Calculations on Y2ScIn3Se6 in C2/m with GGA-PBEsol (remark: doubtful: it relaxed to a cell whose proportions differ from the given one's by over 8%) yield a hole conductivity effective mass (directional harmonic mean) of 0.183 mₑ, a Hill-averaged shear modulus GH of 26.10 GPa, a polycrystalline Young's modulus (Hill) of 65.39 GPa, a highest zone-center phonon frequency of the computed cell of 228.0 cm⁻¹, an alloy formation enthalpy from the R-3m parent compounds ScInSe2 and YInSe2 of 4.860 meV/atom and a VRH Poisson's ratio of 0.253.